First-principles data

Q: What does MGGAC give for a neutral vacant Mn site in monoclinic manganese tetrachloride (#15) (30-atom simulation cell)?
A: The total spin magnetic moment of the cell is 17.01 μ_B and the largest atomic spin magnetic moment is 2.963 μ_B.

Task: estimate the r²SCAN result for Ru substituting for Cd in CdSe (Fm-3m) (3.7% Ru) (remark: doubtful).
Answer: total spin magnetic moment of the cell 0.473 μ_B and largest atomic spin magnetic moment 0.344 μ_B